Calculated properties

Within r²SCAN+rVV10, the tetragonal PdSiB$_2$O$_6$(110) surface in I$\bar{4}$2d (alternative termination) (remark: may be polar) is found to have a surface energy of 1.49 J/m².
Within DFT-r2SCAN, Ba2SnB6O12 in R-3 is found to have an energy of formation of -2.65 eV per atom.
Within DFT-HSE06, orthorhombic ReI$_3$ in Pmmn is found to have a calculated band gap of 0.75 eV.
the rhombohedral Pd$_3$Se$_2$(10$\bar{1}$1) surface in R32 (slab: large) was studied in BEEF-vdW, on RPBE's structures, where its adsorption energy of C by BEEF-vdW equals 3.26 eV, its adsorption energy of CH3 by BEEF-vdW equals 1.00 eV and its adsorption energy of C less that of CH3 by BEEF-vdW equals 2.26 eV.
Experimentally, PtTe2 (P-3m1) has a formation enthalpy of -0.202 eV/atom (298 K). Within r²SCAN+rVV10, trigonal PtTe$_2$ in P$\bar{3}$m1 is found to have an energy of formation of -0.43 eV per atom.
Within DFT-r2SCAN, the monoclinic WIr(001) surface in P2/m is found to have an adsorption energy of whole H2O in r2SCAN of -0.38 eV.
Within two-component LDA, hexagonal CoPdO$_2$ in P6$_3$/mmc is found to have a positron lifetime in the perfect crystal of 119 ps.
Within DFT-r2SCAN, Ta4Ni2Rh7Pt7 in P4/mmm is found to have an energy of formation of -0.56 eV per atom.
trigonal Y$_6$O$_6$(CN$_2$)$_2$Te in P$\bar{3}$m1 was studied in DFT-r2SCAN, where its shear modulus equals 31 GPa and its Young's modulus equals 85 GPa.
Within r²SCAN+rVV10, triclinic Li$_4$Zn$_2$GaSbS$_8$ in P1 is found to have an energy of formation of -1.00 eV per atom.
Within DFT-r2SCAN, trigonal MgTiGa$_2$B$_3$ in P$\bar{3}$m1 is found to have an energy of formation of -0.47 eV per atom.
Within DFT-r2SCAN, the (010) surface of LuGe2 in Cmcm is found to have a surface energy of 1.40 J/m².